DFT results

[r²SCAN] Nb2O5 (P2/m, No. 10): total energy with respect to the I4/mmm structure = -136.2 meV/atom
[rigid-ion Morse (force field)] fluorite-type SiO2: total energy with respect to the I4/mmm structure = 1110 meV/atom
[SevenNet-l3i5 (machine-learned potential)] tetragonal rutile VO2, initially P21/c (remark: doubtful: it relaxed to a cell whose proportions differ from the given one's by over 8%): total energy with respect to the I4/mmm structure = -47.87 meV/atom